Simulation summary

Calculations on ordered In0.75Al0.25P [I-42m] with PET-OMat-S (machine-learned potential) (remark: without LO-TO splitting) yield a maximum zone-center phonon frequency (no LO-TO splitting) of 403 cm-1.
With PBEsol, we obtain for Pb3GeS3Se [R3m] (remark: without LO-TO splitting) a maximum zone-center phonon frequency (no LO-TO splitting) of 234 cm-1.
With PBEsol, we obtain for Li2AgPS4 [I-42m] (remark: without LO-TO splitting) a maximum zone-center phonon frequency (no LO-TO splitting) of 523 cm-1.
Calculations on CsKPdGe2 [P-6m2] (+1% isotropic strain within the (10-10) plane) with B3LYP (remark: without LO-TO splitting) yield a maximum zone-center phonon frequency (no LO-TO splitting) of 369 cm-1.
With r2SCAN, we obtain for ordered AuIn0.5Al0.5SSe [C2] (-2% isotropic strain within the (010) plane) (remark: without LO-TO splitting) a maximum zone-center phonon frequency (no LO-TO splitting) of 464 cm-1.
With PBEsol, we obtain for Ti10PbSi [C2/m] (remark: doubtful: it relaxed to a cell whose proportions differ from the given one's by over 8%; without LO-TO splitting) a maximum zone-center phonon frequency (no LO-TO splitting) of 291 cm-1.
Calculations on Cu2AlBiO6 [R3] with r2SCAN (remark: without LO-TO splitting) yield a maximum zone-center phonon frequency (no LO-TO splitting) of 581 cm-1.
With MACE-MPA-0 (machine-learned potential), we obtain for CrB-type YSi (-1.5% isotropic strain within the (100) plane) (remark: without LO-TO splitting) a maximum zone-center phonon frequency (no LO-TO splitting) of 311 cm-1.
Calculations on InGa2AlSb4 [P-42m] (+2% biaxial strain in the (001) plane, other dimensions held) with HSE06 (remark: without LO-TO splitting) yield a maximum zone-center phonon frequency (no LO-TO splitting) of 295 cm-1.
With PBEsol, we obtain for AgBO2 [I-42d] (remark: without LO-TO splitting) a maximum zone-center phonon frequency (no LO-TO splitting) of 943 cm-1.
With r2SCAN, we obtain for NbCrCo [Imma] (at 12 GPa) (remark: without LO-TO splitting) a maximum zone-center phonon frequency (no LO-TO splitting) of 362 cm-1.
With HSE06, we obtain for Ge5SSeTe3 [Cm] (+2% biaxial strain in the (001) plane, other dimensions held) (remark: without LO-TO splitting) a maximum zone-center phonon frequency (no LO-TO splitting) of 256 cm-1.
Calculations on RbNa2Sc3Te6 [Cm] with PBEsol (remark: without LO-TO splitting) yield a maximum zone-center phonon frequency (no LO-TO splitting) of 246 cm-1.
Calculations on Mg4Rh3Ir [R-3m] with PBEsol (remark: without LO-TO splitting) yield a maximum zone-center phonon frequency (no LO-TO splitting) of 327 cm-1.
Calculations on MgCeSn [I4/mmm] (+3% isotropic strain within the (100) plane) with PET-OMat-S (machine-learned potential) (remark: without LO-TO splitting) yield a maximum zone-center phonon frequency (no LO-TO splitting) of 208 cm-1.
Calculations on ZnCoP2O7 [P1] with r2SCAN (remark: without LO-TO splitting) yield a maximum zone-center phonon frequency (no LO-TO splitting) of 1131 cm-1.
Calculations on K2AgRhH6 [P-3m1] (at the lattice parameters of Rb2AgRhH6) with WC (remark: without LO-TO splitting) yield a maximum zone-center phonon frequency (no LO-TO splitting) of 1821 cm-1.
Calculations on SnGe3Si6 [Imm2] with PET-MAD-S 1.6 (machine-learned potential) (remark: without LO-TO splitting) yield a maximum zone-center phonon frequency (no LO-TO splitting) of 484 cm-1.
Calculations on Ta2VMo2 [R-3m] with r2SCAN (remark: without LO-TO splitting) yield a maximum zone-center phonon frequency (no LO-TO splitting) of 231 cm-1.
Calculations on CuAl2-type Ta2Ni [I4/mcm] with PET-MAD-S 1.6 (machine-learned potential) (remark: without LO-TO splitting) yield a maximum zone-center phonon frequency (no LO-TO splitting) of 321 cm-1.
Calculations on GaNbO4 [F-43m] with SevenNet-0 (machine-learned potential) (remark: without LO-TO splitting) yield a maximum zone-center phonon frequency (no LO-TO splitting) of 981 cm-1.
Calculations on B2PSb [R3m] (-1% strain applied along the [11-20] axis) with PBEsol (remark: doubtful: differences from other cells or methods may come from unequal k-meshes, smearings or other settings; without LO-TO splitting) yield a maximum zone-center phonon frequency (no LO-TO splitting) of 778 cm-1.
Calculations on ordered Ba0.5Sr0.25Ca0.25CO3 [Pm] with PBEsol (remark: without LO-TO splitting) yield a maximum zone-center phonon frequency (no LO-TO splitting) of 1514 cm-1.
With r2SCAN, we obtain for NaAg3HfS4 [P-43m] (under +1.12% shear between [001] and [110]) (remark: without LO-TO splitting) a maximum zone-center phonon frequency (no LO-TO splitting) of 368 cm-1.